Simulation summary

r2SCAN+rVV10 run on tetragonal (P42/nmc) HfO2 with Al on 6.25% of the cation sites and W on 3.12% of the cation sites, stress-free, one quasi-random Hf29Al2WO64 cell (remark: not checked against measurements; the tetragonal cell is distorted, and is tetragonal only on average) finished: B_VRH = 173 GPa, Hill shear modulus, G_H = 64 GPa
HSE06 ΔSCF on r2SCAN geometries run on quartz-type GeO2, nearest-neighbor Y_Ge–F_O pair, charge 0, atom: Y with 3 O at 2.07 to 2.08 Å and 1 F at 2.21 Å, part of the defect (remark: such values missed their lab check, which had only other elements) finished: ΔE_B(Y 3d) relative to Y_Ge (q = -1) = 1.34 eV
r2SCAN+rVV10 run on one Zn atom on suspended single-layer 1H-MoSe2 with one O substituting for Se on the upper side, adsorbed from below finished: net Bader charge of Zn = 0.07 e, m_Hirshfeld(Zn) = 0.00 μ_B, total magnetization = 0.0 μ_B, minimum Zn–Se distance = 3.31 Å
TASK run on substitutional In on an Si site near the amorphous SiO2/amorphous InGaZnO4 interface, 0.9 Å from interface 2 in a-SiO2, coordinated by 4 O (remark: one site in one model; includes a wider rearrangement of the stack; involves a charge at which the stack's own anions bond to each other; not converged with the cell's size; the same calculation in HSE06 missed its lab check) finished: effective electron correlation energy, U_eff, of the defect in charge state 0 = 1.18 eV
transition-state theory on HSE06//r2SCAN+rVV10 with r2SCAN+rVV10's prefactor run on isolated In adatom on clean m-ZrO2(-111) (remark: the same calculation in r2SCAN+rVV10 missed its lab check on barriers) finished: site-to-site jump frequency per path along the easiest direction at 25 °C = 4.1e+07 s⁻¹, site-to-site jump frequency per path along the easiest direction at 100 °C = 3.7e+08 s⁻¹, site-to-site jump frequency per path along the easiest direction at 250 °C = 4.6e+09 s⁻¹, site-to-site jump frequency per path along the easiest direction at 400 °C = 1.8e+10 s⁻¹
DFT (r2SCAN) run on amorphous In-Ga-Zn-O (In:Ga:Zn = 1:1:2), O atom (bonded to 1 In, 1 Ga and 1 Zn; 2.82 Å from the defect) at an O vacancy (charge 0; the missing O was bonded to 2 Ga and 1 Zn; nearest metals Zn at 1.5 Å, Ga at 1.8 Å, Ga at 2.1 Å, Zn at 3.1 Å and Zn at 3.3 Å) (remark: not checked against measurements; a learned potential made the glass; includes a lasting rearrangement of the glass; with the core hole its sign may differ) finished: O 1s binding energy shift without final-state effects, relative to the O average in the defect-free film = -0.03 eV, defect-induced initial-state shift in the O 1s binding energy of the same atom = 0.06 eV
r2SCAN molecular dynamics run on initially bare TiN(100), then modified (added F: 2.8 per nm²), recoil ejection of TiF from the surface, kick along the outward normal to the group TiF as a whole, which has 5 Ti-N bonds to the surface and whose Ti lies 1.82 Å below the highest atom, 0.71 nm² cell at 0 K, one trajectory after a recoil of 8.526 eV finished: normal translational energy of TiF at t = 153.4 fs = 0.35 eV
LC-ωPBE-D3(BJ)/SMD//B3LYP-D4 run on the aqueous cleavage of the Si-H bond of Si(SiH3)(OH)2-H (a cluster model of silicon) by HF2⁻ with NH4⁺, 3 further explicit waters, etchant at 1 mol/L, its parts already together, associative path (remark: this method missed its lab check; the change with temperature is unreliable) finished: log10 of the per-bond transition state theory rate in s⁻¹ at 80 °C with 1 M preformed etchant complex = 0.9